DFT results

Task: estimate the WC result for Ta4NbVC4 [C2/m] (remark: doubtful: it includes the strain energy of another functional's geometry).
Answer: ΔHf -0.62 eV atom⁻¹

Task: estimate the WC result for Ga₂S₂Te [I4/mmm] (remark: doubtful: it includes the strain energy of another functional's geometry).
Answer: ΔHf -0.11 eV atom⁻¹

Q: What does DFT-PBEsol give for Au₄InP [F-43m]?
A: The ΔHf is 0.23 eV atom⁻¹.

Task: estimate the DFT (LDA) result for HfNb2GeO8 [Cm] (remark: doubtful: it includes the strain energy of another functional's geometry).
Answer: ΔHf -2.88 eV atom⁻¹